Calculated properties

BLYP gives Au5CoSn2 (#25) (at 2.5 GPa) a DOS(EF) of 0.690 states/eV per atom, a DOS spin polarization near EF of -54.57 % and a maximum atom-resolved spin moment of 1.489 μ_B. r²SCAN predicts that B1 TiC has a DOS(EF) of 0.132 states/eV per atom. LDA gives gray tin (Sn) a DOS(EF) of 0.086 states/eV per atom. GGA-PBE predicts that Ti6BSi2 (#189) has a DOS(EF) of 0.607 states/eV per atom. r²SCAN gives WMoN2 (#25) a DOS(EF) of 0.531 states/eV per atom and an average Fermi velocity of 5.400 10⁵ m/s. GGA-PBE predicts that a free-standing 2D crystal of GeGaSbTe4 has a DOS(EF) of 0.454 states/eV per atom. LDA gives VSeTe (#164) a DOS(EF) of 0.348 states/eV per atom, a DOS spin polarization near EF of -10.45 % and a maximum atom-resolved spin moment of 0.759 μ_B. GGA-PBE gives ReSSe (#160) a DOS(EF) of 0.699 states/eV per atom and an average Fermi velocity of 3.738 10⁵ m/s.